Simulation summary

Crystal; Symmetry; System; Theory; Remark; Result
quartz (silicon dioxide); P3221; P_{Si}–Sn_{Si}, M_tot = 0 μ_B at q = +1, M_tot = 1 μ_B at q = 0; HSE06 hybrid DFT; "other motions may carry the capture; one vibration describes it poorly; such barriers missed their lab check, and real ones can be far lower"; Marcus barrier for conduction-band electron capture by the +1 charge state 0.14 eV
gallium(III) nitride (GaN); -; Mg_{Ga}–Zn_{Ga}, M_tot = 2 μ_B at q = 0, M_tot = 1 μ_B at q = -1; HSE06 hybrid DFT; "depends on the cell's size; such barriers missed their lab check, and real ones can be far lower"; Marcus barrier for hole capture in charge state -1 0.00 eV
theta-aluminium oxide; -; Si_{Al}, 4-fold O-coordinated Al site, mean distance 1.77 Å, total magnetic moment 1 μB for q = 0 and 0 μB for q = -1; r2SCAN meta-GGA; "one charge is never the lowest (negative U); from an extrapolated curve; such barriers missed their lab check, and real ones can be far lower"; "Marcus barrier for conduction-band electron capture by the 0 charge state 0.33 eV; Marcus barrier for hole capture in charge state -1 2.12 eV"
elemental silicon (Si); -; As_{Si}–Zn_{Si}, M_tot = 1 μ_B at q = 0, M_tot = 0 μ_B at q = -1; r2SCAN meta-GGA; "less sure for a partly filled level; depends on the cell's size; such barriers missed their lab check, and real ones can be far lower"; "Marcus barrier for conduction-band electron capture by the 0 charge state 2.21 eV; Marcus barrier for hole capture in charge state -1 0.15 eV"
aluminium nitride (AlN); -; Ge_{Al}–V_{N}, M_tot = 0 μ_B at q = +2, M_tot = 1 μ_B at q = +1; HISS; such barriers missed their lab check, and real ones can be far lower; "Marcus barrier for conduction-band electron capture by the +2 charge state 0.89 eV; ΔEb for hole capture, q = +1 (classical, from potential energy curves along the configuration coordinate) 2.42 eV; Marcus barrier for hole capture in charge state +1 1.49 eV"
zinc-blende GaAs; F-43m; interstitial Rh, net spin 2 μB at charge +1 and 1 μB at charge 0; HSE06 hybrid DFT; "other motions may carry the capture; such barriers missed their lab check, and real ones can be far lower"; Marcus barrier for conduction-band electron capture by the +1 charge state 0.20 eV
beta-gallia; -; Se_{O}, 4-fold Ga-coordinated O site, mean distance 2.01 Å, total magnetic moment 0 μB for q = +6 and 1 μB for q = +5; HISS; "it has rearranged away from the named sites; one charge is never the lowest (negative U); an unsure charge correction; the carrier changes its orbital on the way; such barriers missed their lab check, and real ones can be far lower"; Marcus barrier for conduction-band electron capture by the +6 charge state 0.11 eV
monoclinic hafnium dioxide; -; V_{O}–V_{O}, O sites with 3 Hf ligands, mean bond length 2.08 Å, and 3 Hf ligands, mean bond length 2.08 Å, net spin moment 1 μB when the charge is +3 and 0 μB when it is +2; HSE06 hybrid DFT; "the pair isn't bound at some charges; such barriers missed their lab check, and real ones can be far lower"; Marcus barrier for conduction-band electron capture by the +3 charge state 0.55 eV